We ran SOGGA11 on the Va_V⁰ defect (site 1 of 5) in V₁₂CuGe₃ [Pmmm] (32-atom cell) and found that its density of states within about 0.4 eV of the Fermi energy is 1.186 states/eV per atom.
We ran HSE12s on MgYAgAu [I4/mmm] and found that its density of states within about 0.4 eV of the Fermi energy is 0.453 states/eV per atom, its max. Γ phonon freq. (computed cell) is 210.7 cm-1 and its ΔH_mix relative to MgYAu₂ (P4/mmm) and MgYAg₂ (P4/mmm) is -10.51 meV atom⁻¹.
When PtPd6Ag [P4/mmm] is calculated with DFT (PBEsol), the density of states within about 0.4 eV of the Fermi energy is 1.469 states/eV per atom.
We ran revTPSS on rock-salt strontium polonide(001) surface (10.1 Å film) and found that its valence band maximum below the vacuum level is 4.36 eV.
When Zn₃Si₂GeC₃S₃ [P31m] is calculated with PET-OMat-S (machine-learned potential), the Hill shear modulus is 73.23 GPa, the Young's modulus (Voigt–Reuss–Hill average) is 181.8 GPa, the max. Γ phonon freq. (computed cell) is 690.2 cm-1, the ΔH_mix relative to ZnGeCS (P3m1) and ZnSiCS (P3m1) is -2.975 meV atom⁻¹, the Poisson's ratio (Hill) is 0.241 and the longitudinal acoustic velocity (polycrystalline average) is 7.057 km/s.
We ran r2SCAN meta-GGA on Mo₂Ge₃ [C2/m] and found that its density of states within about 0.2 eV of the Fermi energy is 0.483 states/eV per atom.
We ran r2SCAN meta-GGA on Hf substituting for Ta in CsB2TaO6 [Pmn21] (1 in 4) and found that its total spin moment m_s of the cell is 1 μ_B and its largest atomic spin magnetic moment is 0.757 μ_B.
We ran HSE06 hybrid DFT on ordered PbSe₀.₅Te₀.₅(100) surface [Pmmn] (17.7 Å film) and found that its mean nearest-neighbour (NN) spacing is 2.947 Å, its slab thickness d between the centres of the outermost atoms is 16.10 Å and its shortest interatomic distance is 2.854 Å.
We ran r2SCAN meta-GGA on the V_In⁰ defect (site 1 of 2) in Ni₆In₂SnSb [Pmm2] (30-atom cell, from the pure elements) and found that its formation energy is 2.97 eV.
We ran PET-MAD-S 1.6 (machine-learned potential) on Pd₄SiP(110) surface [I4₁/amd] (8.0 Å film) and found that its γ_surf is 1.11 J/m².
When PtAg [R3̄m] is calculated with r²SCAN+SOC (remark: doubtful: it includes the strain energy of another functional's geometry), the formation energy is -0.01 eV per atom.
We ran HSE06 hybrid DFT on a neutral Se vacancy (site 2 of 4) in MgZn2Se2Te [P3m1] (48-atom cell) and found that its theoretical largest eigenvalue gap in the neighborhood of the Fermi level is 1.522 eV and its theoretical energy separation between the highest filled and lowest empty states is 1.522 eV.
We ran DFT-LDA on a neutral O interstitial in MgMnAu14 [P4/mmm] (32-atom cell) and found that its density of states within about 0.4 eV of the Fermi energy is 0.328 states/eV per atom, its DOS spin polarization near E_F is -14.65 % and its largest atomic spin magnetic moment is 4.018 μ_B.
When ordered GaAs₀.₈Sb₀.₂(100) surface [I4̄m2] (8.1 Å film) is calculated with DFT-LDA (remark: doubtful: it includes the strain energy of another functional's geometry), the γ_surf is 0.74 J/m².
When a neutral W vacancy (site 3 of 3) in NbW6Mo [P4/mmm] (32-atom cell, from the pure elements) is calculated with r2SCAN meta-GGA, the formation energy is 3.83 eV.
When the (11-20) surface of AlB2 [P6/mmm] (4.5 Å film) is calculated with WC (remark: doubtful: it includes the strain energy of another functional's geometry), the γ_surf is 2.39 J/m².